At the TASK on r²SCAN geometries level, GaN:Bi (P6₃mc) with [Bi] = 6.1×10²⁰ cm⁻³ (1.39% of N sites) (periodic array of neutral dopants, at the undoped r2SCAN lattice, no spin-orbit coupling) (remark: not checked against measurements) shows a VBM shift upon doping, with host-core alignment of -0.096 eV, a Bloch character retained by the valence band edge of 86 %, a Bi character at the top of the valence band of 0.9 %, an E_C(doped) − E_C(undoped) with the host cores aligned of 0.003 eV, a CBM spectral weight of 95 % and a Bi character of the CBM of 0.5 %.